DFT results

NbVRu₂ (space group No. 123); DFT-PBEsol; elastic tensor component C13 207.3 GPa; elastic tensor component C33 367.1 GPa; elastic tensor component C44 81.58 GPa; ν_VRH 0.352; longitudinal wave velocity of the polycrystalline aggregate 6.124 km/s; transverse elastic wave velocity in the polycrystal 2.927 km/s
Ni₄Au₃ (space group No. 139), (100) face, thickness t = 4.1 Å; PBEsol+DMFT; largest long-lived d-shell local moment in the paramagnetic state 0.761 μB; maximum instantaneous local moment of a d shell 1.033 μB; mass enhancement factor 3.673
KTcO3 (space group P21/m), neutral O vacancy (4-fold site), 30-atom cell, from the pure elements; DFT-PBEsol; ΔEf 3.09 eV
LaV₆Sn₆ (space group No. 191), Sb substitutional on Sn (site 1 of 3), substitution level 1/18; DFT-PBEsol; electronic density of states near the Fermi level (within about 0.4 eV) 0.682 states/eV per atom